Calculated properties

formula; symmetry; case; theory; remark; result
clean W(110) surface; -; "reaction MoOF4 → MoOF3* + F* at a full inhibitor layer of acetylacetone (enol) (bound by Hacac → C5H7O2* + ½ H2; 2.7 per nm²), 1.48 nm² slab cell, gas phase at 10 Pa"; transition-state theory on optB88-vdW//r²SCAN+rVV10; "not checked against measurements; other bonds change too; the adsorbed precursor is ionized, so this holds only at about one per cell; the product can fall back, so it assumes a further step that takes 1 s; with estimated vibrations"; "log10 of the site-normalised net rate (s⁻¹) at 250 °C, parallel reactions not considered 2.8; log10 of the site-normalised net rate (s⁻¹) at 400 °C, parallel reactions not considered -0.9; log10 of the site-normalised net rate (s⁻¹) at 550 °C, parallel reactions not considered -3.2"
crystalline WF6; -; molecular crystal in the Pnma structure, primitive cell containing 4 formula units; rev-vdW-DF2; "this method missed its lab check on differences between like compounds; the volume may be wrong, to judge by measurements"; zero-point energy difference (gas − solid) -2.2 kJ mol⁻¹
amorphous In-Zn-O with In:Zn = 1:1; -; O atom (neighbours Zn at 1.87 Å (which has 4 O), Zn at 2.01 Å (5 O), In at 2.18 Å (6 O), In at 2.18 Å (6 O)), pristine, quenched model 3, 1 eV broadening, energies calibrated against the measured ZnO peak; r²SCAN with a full core hole; "such values missed their lab check; a learned potential made the glass"; "photon energy at which the O K-edge absorption cross section first reaches 0.25 Mb 532.10 eV; center of mass of the O K-edge XAS spectrum between 528 and 548 eV 538.40 eV; oxygen K-edge absorption peak energy (1st of 2 peaks) 533.9 eV; E_peak (O K-edge XAS, 2nd of 2 peaks) 538.3 eV"
Au; Fm-3m; jump of one solute Rh atom into a neighboring Au vacancy, 2.92 Å jump with fractional vector 0, 0.5, 0.5; PBEsol + a wind-force scattering model; "the same calculation in r2SCAN missed its lab check; may depend on the cell's size"; electron-wind parameter K = ρZ_wind for I ∥ jump vector, counted negative when the wind drives the atom along the electron flow -251 uOhm cm
(0001) surface of β-Si3N4 covered by 6.0 NH2 and 6.0 NH per nm²; -; "reaction N-SiH2(NHtBu)* + NH3 → N-SiH2(NH2)* + tBuNH2 (co-reactant's ligand exchange; following N-H* + SiH2(NHtBu)2 → N-SiH2(NHtBu)* + tBuNH2; the grafted Si is bonded to one NH of the surface), in-plane supercell area 1.50 nm²"; RPBE//r²SCAN+rVV10; not checked against measurements; "adsorption energy before reaction, E(adsorbed) − E(separated) 0.06 eV; reaction energy after desorption of the gaseous product, relative to the separated reactants -0.21 eV; product-complex energy relative to the separated reactants (products adsorbed, not yet desorbed) -0.16 eV; energy cost of desorbing the gaseous product from the surface -0.05 eV"
reactant complex (RC) of the protolysis TiBr4(g) + CH3OH(g) → Ti(CH3O)Br3(g) + HBr(g); -; singlet state; ωB97X-D3(BJ); -; "entropy with respect to the infinitely separated reactants (298 K, 1 bar) -140.1 J/(mol K); sum of Hirshfeld charges on the atoms of the first reactant -0.20 e"
the asymmetric 31° grain boundary (-1 1 -5)/(2 -1 4) in C54 TiSi2; -; with a the shortest axis and c the longest; LAK + Landauer transport; the same calculation in r2SCAN missed its lab check on pure metals' clean boundaries; "RA 2.05 fΩ m²; mean electron reflectance with the (-1 1 -5) grain as the incident side 53.4 %; mean electron reflectance with the (2 -1 4) grain as the incident side 56.3 %; area-normalised Landauer conductance, G/A 0.2670 ×10¹⁵ S/m²"
gas-phase reaction Ag(dmap) + H2O → Ag(OH) + Hdmap; -; dmap: 1-dimethylamino-2-propoxo; transition-state theory on CCSD(T)//PBE0-D3(BJ); "not checked against measurements; the saddle lies below the separated products; the reactants first form a complex; the barrier from the reactants' complex may be much higher"; "log10 of the effective first-order rate constant in s⁻¹ for 100 Pa of coreactant at 200 °C 2.9; log10 of the effective first-order rate constant in s⁻¹ for 100 Pa of coreactant at 300 °C 3.8; log10 of the effective first-order rate constant in s⁻¹ for 100 Pa of coreactant at 400 °C 4.3"
aminated monoclinic HfO2(001), with 3.8 bridging NH2 and 3.8 bridging OH per nm²; -; "O atom (in ClMoO2; bonded to Mo, and to Hf of the surface) of the adsorbed product of the step N-H* + MoO2Cl2 → N-MoO2Cl* + HCl, coverage 0.95 per nm²"; r²SCAN+rVV10; "the surface is metastable, as it has a lower form; the product may have lower forms"; "bonded O–Mo distance 1.79 Å; adsorbate–surface O–Hf bond length 2.21 Å; height h above the top non-H atom of the adsorbate-free slab 0.7 Å"
gas-phase reaction Ni(dmap)2 → NiH(dmap) + CH3N(CH3)CH2C(CH3)O; -; dmap: 1-dimethylamino-2-propoxide; CCSD(T)//PBE0-D3(BJ); "not checked against measurements; a ground state's spin is unsure"; reaction enthalpy ΔrH at T = 298 K 270.4 kJ mol⁻¹
the gas-phase ion-pair formation e⁻ + In(O2CH) → In⁺ + O2CH⁻ + e⁻; -; -; PBE0-D3(BJ)//ωB97X-D3(BJ); not checked against measurements; thermochemical threshold at 0 K 6.79 eV
second transition state in the aqueous cleavage of the Si-N bond of Si(NH2)2(OH)-NHSiH3 (a cluster model of silicon nitride) by water (helped by H2PO4⁻); -; "3 further explicit waters, etchant at 1 mol/L, associative path; at this point: 2 H transfers"; B3LYP-D4/C-PCM; -; "distance between the central Si and the leaving N 1.732 Å; abs(ν_imag) 1002 cm⁻¹"
silicon; Fd-3m, no. 227; Sb_Si at the (111) intrinsic stacking fault, net charge 0, dopant plus its carrier, as at high doping levels; HSE06 on r²SCAN geometries (VASP); "not checked against measurements; the cell has little or no gap; may be wrong, to judge by measurements"; segregation energy at the site closest to the fault plane (negative = bound) -0.063 eV
CrB-type tantalum monoboride; -; J ⟂ [001] within the (010) surface plane, single crystal, Fuchs-Sondheimer-type diffuse surfaces with p = 0; r²SCAN + a Boltzmann size-effect model; "not checked against measurements; its bulk resistivity comes from a calculation that missed its lab check"; "thin-film resistivity at 295 K and 5 nm thickness 32.2 uOhm cm; thin-film resistivity at 295 K and 10 nm thickness 22.5 uOhm cm; thin-film resistivity at 295 K and 20 nm thickness 17.1 uOhm cm"
gas-phase reaction Hf(N(CH3)2)4 + SiH3NHSiH3 → Hf(N(SiH3)2)(N(CH3)2)3 + HN(CH3)2; -; "second reactant: a molecular model of an imide bridge; surface modeled: silicon nitride"; transition-state theory with Eckart tunneling on PBE0-D3(BJ)//ωB97X-D3(BJ); "not checked against measurements; overstated, as the saddle lies below the reactants"; "log10(k∞/cm³ molecule⁻¹ s⁻¹) at 100 °C -15.1; log10(k∞/cm³ molecule⁻¹ s⁻¹) at 200 °C -15.3; log10(k∞/cm³ molecule⁻¹ s⁻¹) at 300 °C -15.4; log10(k∞/cm³ molecule⁻¹ s⁻¹) at 400 °C -15.5"
β-LiPb; -; at the r2SCAN equilibrium geometry; PBEsol; the lattice has imaginary phonons at 295 K in one or more functionals; ⟨vF⟩ 14.5 ×10⁵ m/s
methylated a-SiO2 representing SiOCH, with surface densities of 2.8 nm⁻² for Si-CH3 and 1.4 nm⁻² for OH; -; "reaction O-[C3H9Si]* + TaCl5 → O-TaCl4* + [C3H9Si]Cl at a full inhibitor layer of (dimethylamino)trimethylsilane (bound by SiMe3(NMe2) + H* → SiC3H9* + C2H7N; 0.7 per nm²), 1.45 nm² slab cell, gas phase at 10 Pa"; transition-state theory on ωB97M-V//r²SCAN+rVV10; "not checked against measurements; one patch of a glass that a learned potential made; the slab may have a lower form; with estimated vibrations"; "log10 of the site-normalised net rate (s⁻¹) at 250 °C, parallel reactions not considered -10.6; log10 of the site-normalised net rate (s⁻¹) at 400 °C, parallel reactions not considered -8.4; log10 of the site-normalised net rate (s⁻¹) at 550 °C, parallel reactions not considered -7.0"
gaseous CaI; -; name: calcium monoiodide; ωB97M-V//ωB97X-D3(BJ); -; "Ca 4s weight in the hole orbital created by vertical ionization 83 %; I 5p weight in the hole orbital created by vertical ionization 6 %; proportion of the orbital vacated on vertical ionisation lying outside the occupied shells of the free atoms 9 %; RMS radius of the orbital vacated by vertical ionization 2.3 Å"
polar orthorhombic (Pca21) ZrO2 with Be on 6.25% of the cation sites and compensating vacancies on 3.12% of the O sites; -; stress-free, one quasi-random Zr30Be2O62 cell; LDA; not checked against measurements; mean high-frequency relative permittivity 5.28
rutile TiO2/SiO2 (001) superlattice; -; 3 and 1 cation planes in turn, stress-free, space group Amm2, the ideal rutile cell's axes a ≤ b, single domain at 0 K and fixed strain; r²SCAN+rVV10 with PBEsol's Born charges and ε∞; "this method missed its lab check; the cell is polar, so this may be a frozen ferroelectric's response; undoped rutile TiO2 comes out much too soft"; "out-of-plane εr between E = ±1 MV/cm 81.4; field-induced out-of-plane polarization at 1 MV/cm 7.12 μC/cm2; out-of-plane ESD at 1 MV/cm 3.50 J/cm³"
rhodium aluminide; Pm-3m, no. 221; unsupported Ø 0.82 nm nanowire with [100] axial orientation, made, 12-atom Al6Rh6 repeat unit, axial transport at 300 K; PBEsol on rescaled r²SCAN geometries; not checked against measurements; "ballistic electrical conductance for a chemical potential shift of -0.2 eV 5.95 G₀; ballistic electrical conductance for a chemical potential shift of -0.1 eV 5.99 G₀; ballistic electrical conductance for a chemical potential shift of +0.1 eV 5.99 G₀; ballistic electrical conductance for a chemical potential shift of +0.2 eV 5.64 G₀"
gaseous Ge(OiPr); -; name: isopropoxogermanium; ωB97M-V//ωB97X-D3(BJ); not checked against measurements; AIE 6.23 eV
amorphous In-Ga-Zn oxide (In:Ga:Zn = 1:3:6); -; "Ga atom (neighbours O at 1.85, 1.92 and 1.92 Å; H at 1.56 Å; nearest metal Zn at 2.82 Å; 1.56 Å from the defect) at an O vacancy holding one H (charge -1; as H on metal; the missing O was bonded to 1 Ga and 3 Zn; nearest metals Ga at 1.7 Å, Zn at 2.0 Å, Zn at 2.7 Å, Zn at 3.1 Å and Zn at 3.2 Å)"; LAK on r²SCAN geometries; "such values missed their lab check; a learned potential made the glass; it may ionize in a larger cell; metals trap two of the electrons, and in HSE06 such forms are almost never as stable as charge +1"; "gallium-71 quadrupolar coupling C_Q -19.5 MHz; quadrupole asymmetry parameter η 0.20"
clean Cu(111) surface; -; reaction phenol → OPh* + H* (by O-H scission), in-plane cell area 0.88 nm²; rev-vdW-DF2//r²SCAN+rVV10; r2SCAN+rVV10 missed its lab check on barriers; "activation barrier relative to the adsorbed state 0.88 eV; ETS relative to the separated reactants 0.23 eV"